First-principles data

W₂Co₂SiP [Cmcm] | r2SCAN | shear elastic modulus: 155 GPa | Young's modulus: 397 GPa
Li₁₁Be₂N₅ [R3m] | HSE06 | theoretical band-gap energy: 2.5 eV
TiFeRuGe [F4̄3m] | r2SCAN | volume: 13 Å^3/atom
CsRuNb₂Te₆ [P2₁/m] | r2SCAN+rVV10 | formation enthalpy: -0.6 eV atom⁻¹
KCl3 [Pnma] | r2SCAN+rVV10 | volume: 26 Å^3/atom
iodine [Cmce] | PBE | formation enthalpy: 0.0 eV atom⁻¹
lanthanum tungsten nitride [R3c] | PBE | shear elastic modulus: 56.9 GPa | Young's modulus: 154 GPa
ThGeTe [I4/mmm] | r2SCAN | shear elastic modulus: 46.3 GPa | Young's modulus: 116 GPa
metatelluric acid [P2₁/c] | HSE06 | theoretical Eg (direct): 3.84 eV
yttrium sesquitelluride [C2/m] | r2SCAN+rVV10 | formation enthalpy: -1.6 eV atom⁻¹
KBC5 [I-4m2] | r2SCAN | mass density: 3.53 g/cm³ | atomisation energy per atom: 5.78 eV atom⁻¹
AgYTe₂ [P4̄2₁m] | r2SCAN | volume: 30 Å^3/atom
Ba₂LaBiO₆ [Fm3̄m] | PBEsol, harmonic | lowest Γ-point optical phonon frequency (PBEsol, negative if imaginary): -149 cm^-1 | GGA-PBEsol frequency of the top Gamma-point phonon excluding the LO shift: 686 cm^-1 | lowest phonon frequency at cell-doubling q-points (PBEsol, negative if imaginary): -133 cm^-1 | PBEsol frequency of the most unstable phonon mode (negative, or 0 if no mode is unstable): -149 cm^-1 | highest phonon frequency calculated with PBEsol: 691 cm^-1 | octahedral tilt mode frequency (PBEsol, negative if imaginary): -149 cm^-1
BiMoBO₆ [P2₁] | r2SCAN+rVV10 | volume: 13 Å^3/atom
Rb3Ca2Br6F [I4/mmm] | r2SCAN+rVV10 | mass density: 3.35 g/cm³ | E_hull (compound itself excluded from the hull): 54 meV/atom | atomisation energy per atom: 3.76 eV atom⁻¹
RbYMnTe₃ [Cmcm] | r2SCAN+rVV10 | mass density: 4.94 g/cm³ | E_hull (compound itself excluded from the hull): -17 meV/atom | atomisation energy per atom: 4.00 eV atom⁻¹
vanadium dioxide [Fd3̄m] | r2SCAN+U | formation enthalpy: -2.3 eV atom⁻¹; vs lab value: VO2 (distorted TiO2 type, P21/c): formation enthalpy -718 kJ/mol
NaMn₂O₄ [R3̄m] | r2SCAN | formation enthalpy: -2.0 eV atom⁻¹
SrCaMgAg [F4̄3m] | r2SCAN | net magnetization: 0.0 μB per atom
Nb₃F₁₄ [C2/m] | r2SCAN | maximum local magnetic moment: 0.40 μB | magnetic polarization J: 0.00 T | energy advantage of parallel spin alignment over the best alternative arrangement: -11 meV per magnetic atom
Cu4TiS4 [I-42m] | HSE06 | net magnetization: 0.0 μB per atom
silicon disulfide [I4̄2d] | rev-vdW-DF2 | formation enthalpy: -0.6 eV atom⁻¹; vs lab value: SiS2 (Ibam): formation enthalpy -250.6 kJ/mol (298 K)
La4PbBi [I4mm] | r2SCAN | theoretical band-gap energy: 0.0 eV
Lu₂BiO₄I [P4/nmm] | PBE | net magnetization: 0.0 μB per atom
Tl₂InBr₃ [Cmcm], gap: HSE06, wavelength: 490, thickness: 500 | r2SCAN+rVV10 | theoretical Kane energy at the minimum direct band gap: 2.25 eV
La₂AuRuO₆ [Pnnm] | r2SCAN | volume: 15 Å^3/atom
Mn₂Rh₃Ge [P3̄m1] | r2SCAN | maximum local magnetic moment: 3.87 μB | magnetic polarization J: 1.29 T | magnitude of the spin polarization at the Fermi level: 46 % | energy advantage of parallel spin alignment over the best alternative arrangement: 37 meV per magnetic atom
Rb₂Ag₂SiS₄ [Fddd] | HSE06 | theoretical Eg (direct): 3.51 eV
VWC₂ [R3m] | r2SCAN | mass density: 11.11 g/cm³ | E_hull (compound itself excluded from the hull): 43 meV/atom | atomisation energy per atom: 7.32 eV atom⁻¹ | total DOS at the Fermi energy: 0.34 per eV per atom
Ni₄Al₃ [R3̄] | r2SCAN | mass density: 6.50 g/cm³ | E_hull (compound itself excluded from the hull): 20 meV/atom | atomisation energy per atom: 4.79 eV atom⁻¹ | total DOS at the Fermi energy: 0.54 per eV per atom
Ba₃Co₂Si₂F₄ [I4/mmm], without spin polarization | r2SCAN | mass density: 5.19 g/cm³ | atomisation energy per atom: 4.98 eV atom⁻¹ | total DOS at the Fermi energy: 0.519 per eV per atom
RbScO2 [R-3m] | PBE | mass density: 4.50 g/cm³ | E_hull (compound itself excluded from the hull): -5 meV/atom | atomisation energy per atom: 5.43 eV atom⁻¹